{"compound": "NiInBi", "space_group": "P63mc", "method": "hybrid DFT (HSE06)", "lowest Γ-point phonon frequency excluding acoustic modes (imaginary reported as negative) [cm⁻¹]": 46.01}
{"compound": "PbP₂O₆", "space_group": "C2/m, monoclinic", "lab value": "PbP2O6 (amorphous): density = 5 g/cm³ (melt-quenched glass)", "method": "DFT (PBEsol)", "ρ_calc [g/cm^3]": 4.521, "average nearest-neighbour interatomic distance [angstrom]": 1.627, "lattice parameter a [angstrom]": 11.18, "b [angstrom]": 3.850, "c lattice constant [angstrom]": 6.372, "conventional unit-cell parameter β [degrees]": 102.1}
{"compound": "TiNbMoZn", "space_group": "P4mm, tetragonal", "method": "DFT (PBEsol)", "Debye temperature from elastic constants [K]": 338.7}
{"compound": "Hf₂SnS₃Se₃", "space_group": "P3m1, trigonal", "system": "ε_biax = +3% in the (0001) plane", "method": "rVV10", "E(ε) − E(0) [meV per atom]": 17.59, "avg. in-plane stress (+ = tension) [GPa]": 3.656}
{"compound": "Ta₅Cr", "space_group": "P4/mmm, tetragonal", "method": "MS-PBEl", "electronic DOS in a window of about ±0.2 eV centered on the Fermi energy [states/eV per atom]": 1.196}
{"compound": "InGaNAs", "space_group": "Pmc21", "method": "DFT (PBEsol)", "V/N [Å³/atom]": 18.6}
{"compound": "wurtzite ZnO", "system": "sheared by +1.8% between the [11̄00] and [112̄0] axes", "lab value": "unstrained ZnO (P63mc): band gap = 3.2 eV (300 K)", "method": "r2SCANh", "computed energy gap [eV]": 2.09}
{"compound": "15R-SiC", "space_group": "R3m", "system": "+0.8% biaxial strain in the (11-20) plane", "lab value": "unstrained SiC (15R, R3m): band gap = 3.0 eV (indirect)", "method": "optB88-vdW", "computed energy gap [eV]": 2.03}